DFT results

crystal & system & method & remark & result \\
\hline
rutile-based superlattice of TiO$_{2}$ and HfO$_{2}$ layered parallel to the (101) plane & 1 and 3 cation planes in turn, stress-free, space group Pc, the ideal rutile cell's axes & DFT (LDA) & not checked against measurements; undoped rutile TiO2 comes out much too soft & mean polar displacement of Ti along a 0.127 Å; mean polar displacement of Ti along b 0.000 Å; mean polar displacement of Ti along c 0.063 Å \\
perovskite SrTiO3 with 4 Ba for Sr and 4 Zr for Ti in 8 formula units & one quasi-random cell, stress-free, space group P1, pseudocubic axes a ≤ b ≤ c & DFT-PBEsol & not checked against measurements; omits the quantum motion that keeps real SrTiO3 non-polar; includes local shifts around the defects & mean polar displacement of Ti along a 0.066 Å; mean polar displacement of Ti along b 0.072 Å; mean polar displacement of Ti along c 0.124 Å \\
(In, Mo) co-doped rutile TiO$_{2}$ with 2 In and 1 Mo on Ti sites in 16 formula units & lowest arrangement found, stress-free, space group P1, the ideal rutile cell's axes a ≤ b & DFT (LDA) & not checked against measurements; the rutile cell can't hold a distortion that may lower it; undoped rutile TiO2 comes out much too soft; includes local shifts around the defects & mean polar displacement of Ti along a 0.020 Å; mean polar displacement of Ti along b 0.028 Å; mean polar displacement of Ti along c 0.031 Å; ionic polarization from formal charges 9.5 μC/cm² \\
rutile TiO2 with 1 Dy for Ti and 1 F for O in 16 formula units & lowest arrangement found, stress-free, space group Cm, the ideal rutile cell's axes a ≤ b & DFT (LDA) & not checked against measurements; the rutile cell can't hold a distortion that may lower it; undoped rutile TiO2 comes out much too soft; includes local shifts around the defects & mean polar displacement of Ti along a 0.017 Å; mean polar displacement of Ti along b 0.027 Å; mean polar displacement of Ti along c 0.000 Å \\